First-principles data

Within PBEsol, a neutral Cl-on-Te antisite in a sheet of RhTeCl (36-atom cell, from the pure elements) is found to have a defect formation enthalpy ΔHf of 0.89 eV. An O_i^× center in SnBi2SrO6 [R3] (30-atom simulation cell, with respect to the elemental phases) was studied in PBEsol, where its defect formation enthalpy ΔHf equals 0.61 eV. Within rMS-RPBEl, a H_i^× center in VTi2Ta3C6 [P-1] (24-atom simulation cell, with respect to the elemental phases) (remark: doubtful: it includes the strain energy of another functional's geometry) is found to have a defect formation enthalpy ΔHf of 1.51 eV. A neutral B-on-As antisite (site 3 of 3) in B5PAs3Sb [R3m] (40-atom cell, from the pure elements) was studied in PBEsol (remark: doubtful), where its defect formation enthalpy ΔHf equals 2.20 eV. A Sn_i^× center in Sn3Mg4Ba2Sb [P-4m2] (40-atom simulation cell, with respect to the elemental phases) was studied in vdW-DF3-opt1 (remark: doubtful: it includes the strain energy of another functional's geometry), where its defect formation enthalpy ΔHf equals 1.97 eV. A neutral Zn vacancy (6-fold site) in SrZn2In [R3m] (32-atom cell, from the pure elements) was studied in PET-OMat-S (machine-learned potential), where its defect formation enthalpy ΔHf equals 0.77 eV. A Va_Os^× center in C15 Os2Th (24-atom supercell, Os-rich conditions) was studied in SCAN (remark: doubtful: it includes the strain energy of another functional's geometry), where its defect formation enthalpy ΔHf equals 2.12 eV. Within HSE06, a Va_Ge^× center (site 2 of 7) in Sn4Si4CGe7 [Pm] (32-atom simulation cell, with respect to the elemental phases) (remark: doubtful: it includes the strain energy of another functional's geometry) is found to have a defect formation enthalpy ΔHf of 2.98 eV. Within r2SCAN+SOC, a Va_V^× center in Rh7V [Fm-3m] (32-atom supercell, Rh-rich conditions) is found to have a defect formation enthalpy ΔHf of 0.72 eV. A neutral Na interstitial in CsNaPb2Br6 [R3] (30-atom cell, from the pure elements) was studied in PBEsol, where its defect formation enthalpy ΔHf equals -0.41 eV. A Va_Te^× center in ordered Cd0.5Hg0.5Te [P3121] (36-atom simulation cell, with respect to the elemental phases) was studied in HSE06 (remark: doubtful: it includes the strain energy of another functional's geometry), where its defect formation enthalpy ΔHf equals 1.24 eV. A Va_Fe^× center in Al8Fe4Ca [I4/mmm] (26-atom simulation cell, with respect to the elemental phases) was studied in r2SCAN+rVV10 (remark: doubtful: it includes the strain energy of another functional's geometry), where its defect formation enthalpy ΔHf equals 1.92 eV. A Va_Ag^× center (4-fold site) in GaIn4Ag3Ba2 [P-4m2] (30-atom simulation cell, with respect to the elemental phases) was studied in r²SCAN, where its defect formation enthalpy ΔHf equals 0.55 eV. A Pd_Sn^× center in Sn2Pd6Te [P-62m] (27-atom simulation cell, with respect to the elemental phases) was studied in HSE06 (remark: doubtful: it includes the strain energy of another functional's geometry), where its defect formation enthalpy ΔHf equals 1.23 eV. A Va_O^× center in Pd6AgYO8 [Pm-3] (32-atom simulation cell, with respect to the elemental phases) was studied in HSE06 (remark: doubtful: it includes the strain energy of another functional's geometry), where its defect formation enthalpy ΔHf equals 2.93 eV. An In_Se^× center (site 1 of 3) in ordered InSe0.75S0.25 [R3m] (32-atom simulation cell, with respect to the elemental phases) was studied in rVV10 (remark: doubtful), where its defect formation enthalpy ΔHf equals 2.27 eV. Within SevenNet-0 (machine-learned potential), a Ru_Hf^× center in NiRuHfSi2 [I-4m2] (25-atom simulation cell, with respect to the elemental phases) is found to have a defect formation enthalpy ΔHf of 2.53 eV. A Va_Sb^× center in GaGe2Sb [I-42d] (32-atom simulation cell, with respect to the elemental phases) was studied in r²SCAN, where its defect formation enthalpy ΔHf equals 3.12 eV. A Cr_Mn^× center in GaCr3Mn2S8 [R-3m] (28-atom simulation cell, with respect to the elemental phases) was studied in PBEsol, where its defect formation enthalpy ΔHf equals 0.70 eV. Within HSE06, a Va_Ag^× center in Ag2Au10Ca [P-1] (26-atom simulation cell, with respect to the elemental phases) (remark: doubtful: it includes the strain energy of another functional's geometry) is found to have a defect formation enthalpy ΔHf of 0.75 eV. A Pd_Ni^× center (4-fold site) in Ni3PdLa2As4 [P-4m2] (30-atom simulation cell, with respect to the elemental phases) was studied in r2SCAN+rVV10 (remark: doubtful: it includes the strain energy of another functional's geometry), where its defect formation enthalpy ΔHf equals -0.67 eV. Within MACE-MPA-0 (machine-learned potential), a Va_La^× center in PtLa2Ba [R-3m] (28-atom simulation cell, with respect to the elemental phases) is found to have a defect formation enthalpy ΔHf of 1.96 eV. A Ga_As^× center (site 2 of 3) in Al2Ga6N5As3 [P1] (32-atom simulation cell, with respect to the elemental phases) was studied in PET-OMat-S (machine-learned potential), where its defect formation enthalpy ΔHf equals 1.20 eV. Within PET-MAD-S 1.6 (machine-learned potential), a Rh_Mg^× center in Rh5Ta4Mg [P4/mmm] (40-atom simulation cell, with respect to the elemental phases) is found to have a defect formation enthalpy ΔHf of 1.20 eV. Within LDA, a Va_Ta^× center in PtTaS2Se2 [P3m1] (24-atom simulation cell, with respect to the elemental phases) (remark: doubtful: it includes the strain energy of another functional's geometry) is found to have a defect formation enthalpy ΔHf of 3.60 eV. Within PET-OMat-S (machine-learned potential), a Va_Fe^× center in Ni5Fe [Amm2] (36-atom supercell, Fe-rich conditions) is found to have a defect formation enthalpy ΔHf of 1.69 eV. Within r²SCAN, a neutral C interstitial in Ti4AlSiC2 [P-6m2] (32-atom cell, from the pure elements) is found to have a defect formation enthalpy ΔHf of 1.19 eV. Within LDA, a neutral B interstitial in ScZrCu10 [Pmmm] (24-atom cell, from the pure elements) (remark: doubtful: it includes the strain energy of another functional's geometry) is found to have a defect formation enthalpy ΔHf of 0.35 eV. Within PBEsol, a Va_Ca^× center in AuCa2Sr [P4/mmm] (32-atom simulation cell, with respect to the elemental phases) is found to have a defect formation enthalpy ΔHf of 1.46 eV. Within HSE06, a Va_Co^× center (next to 12 Co, 3 Mo and 1 Ta) in NiCo8MoTa2 [P3m1] (36-atom simulation cell, with respect to the elemental phases) (remark: doubtful: it includes the strain energy of another functional's geometry) is found to have a defect formation enthalpy ΔHf of 2.85 eV. Within vdW-DF, a Pt_Al^× center in Al2PtSrSi [I4mm] (25-atom simulation cell, with respect to the elemental phases) (remark: doubtful: it includes the strain energy of another functional's geometry) is found to have a defect formation enthalpy ΔHf of -0.30 eV. Within TM, a Va_Pt^× center (4-fold site) in Pt2GdGe2 [P4/nmm] (30-atom simulation cell, with respect to the elemental phases) (remark: doubtful: it includes the strain energy of another functional's geometry) is found to have a defect formation enthalpy ΔHf of 1.45 eV.